Calculated properties

α-Al2O3 (R-3c), Ir-for-Al substitution, charge +2, spin 1, about C1 symmetry, nucleus: Al with 6 O at 1.79 to 2.12 Å, 2.89 Å from the atom with the most spin | HSE06 | ²⁷Al nuclear quadrupole coupling constant (NQCC) -4.09 MHz | EFG asymmetry parameter η 0.27 | integrated spin magnetization in the atom's Voronoi volume 0.003 electrons | s contribution to the site's PAW-sphere spin magnetisation 0.001 electrons | p-projected spin magnetization within the atom's PAW sphere 0.001 electrons
wurtzite AlN (P6_3mc), K-for-Al substitution, charge -1, spin 1/2, about Cs symmetry, nucleus: Al with 4 N at 1.87 to 1.91 Å, 1.91 Å from the atom with the most spin | HSE06 | ²⁷Al nuclear quadrupole coupling constant (NQCC) 7.28 MHz | EFG asymmetry parameter η 0.01 | integrated spin magnetization in the atom's Voronoi volume 0.002 electrons | s contribution to the site's PAW-sphere spin magnetisation -0.002 electrons | p-projected spin magnetization within the atom's PAW sphere -0.005 electrons | atomic d spin population ρ_d (PAW sphere) 0.004 electrons